Computed values

* CaCu$_3$Zn$_2$ [#63]: r2SCAN hyperbolic bandwidth 0.00 eV, average interband ε₂ between 800 and 2500 nm 46
* Sr2MgCu4Zn3 [P-4m2]: r2SCAN imaginary dielectric function ε$_2$ (interband only) at 0.5 eV 77, imaginary dielectric function ε$_2$ (interband only) at 0.75 eV 49, imaginary dielectric function ε$_2$ (interband only) at 1 eV 39, imaginary dielectric function ε$_2$ (interband only) at 1.25 eV 31, imaginary dielectric function ε$_2$ (interband only) at 1.5 eV 20, imaginary dielectric function ε$_2$ (interband only) at 2 eV 8.9
* Y2Pd2Sn [C2/c]: r2SCAN Y 4d projected DOS at the Fermi level (states/eV per Y atom) 0.60, Pd 4d projected DOS at the Fermi level (states/eV per Pd atom) 0.13, Sn 5s projected DOS at the Fermi level (states/eV per Sn atom) 0.019, Sn 5p projected DOS at the Fermi level (states/eV per Sn atom) 0.25
* Li$_4$Pt$_2$PbGe [#115]: HSE06 computed band-gap energy 0.00 eV
* HgCd2Te3 [Cmc21]: r²SCAN shifted to the HSE06 gap with spin–orbit coupling refractive index for 589 nm light polarised parallel to the a-axis 3.22, n (E ∥ b, λ = 589 nm) 3.22, refractive index along the c axis at 589 nm 3.31
* Co$_3$Fe$_4$(PO$_4$)$_6$ [#2]: r²SCAN+U Curie–Weiss θ -83 K
* NaNpGeO$_5$ [#15]: r²SCAN+U principal EFG component V$_{zz}$ at the Na site 1.35 ×10²¹ V/m², asymmetry parameter of the electric field gradient at Na 0.24, Na quadrupolar coupling constant C$_Q$ (absolute value) 3.41 MHz, position of the highest-frequency peak in the sodium NQR spectrum 1.72 MHz, principal EFG component V$_{zz}$ at the Ge site 3.20 ×10²¹ V/m², asymmetry parameter of the electric field gradient at Ge 0.23
* CsNaCeS$_3$ [#11]: r²SCAN+rVV10 VB1–VB2 splitting 0.01 eV
* SrTl [#221]: r2SCAN (remark: metallic, and in good metals electrons carry most of the heat) B/G 1.58, P-wave velocity V$_P$ 2.78 km s⁻¹, v$_t$ 1.63 km s⁻¹, mean sound speed 1.80 km s⁻¹, θ$_D$ 166 K, minimum lattice thermal conductivity 0.32 W/(m K)
* Cs$_8$Fe$_2$O$_7$ [#14]: r²SCAN+U bulk modulus B$_0$ 32 GPa
* LaCuP [#187]: r2SCAN plasma energy 3.25 eV, rms electron group velocity at E$_F$ 3.40 ×10⁵ m/s, product of resistivity and mean free path 18.7 ×10⁻¹⁶ Ω m², lowest plasma frequency ω$_p$ 2.90 eV, maximum plasma frequency 3.42 eV, ρλ along the most favorable axis 16.8 ×10⁻¹⁶ Ω m²
* KCaZnF6 [Imma, #74]: HSE06 maximum absolute site-projected moment within Zn spheres 0.30 Bohr magnetons, maximum absolute site-projected moment within F spheres 0.17 Bohr magnetons